{"compound": "amorphous HfO₂ film with TiN(001) top and bottom electrodes", "system": "Ti atom (bonded to 1 O at 2.01 Å and 5 N at 2.05 to 2.14 Å; bonded to the added O; in the electrode's outer plane) at interstitial O (1.9 Å into the amorphous HfO2 from the electrode's outer plane) in a stack", "method": "PBEsol ΔSCF on r²SCAN geometries", "remark": "atoms' shifts narrowly missed their lab check; one small model of the interface; the stack has a lower, rebuilt form; includes a wider rearrangement of the stack; atoms move off their sites", "core-level Ti 2p binding-energy shift (relative to the same atom without the defect) [eV]": 0.10, "initial-state part of the Ti 2p shift (relative to the same atom without the defect) [eV]": 0.09, "final-state (screening) part of the Ti 2p shift (relative to the same atom without the defect) [eV]": 0.01}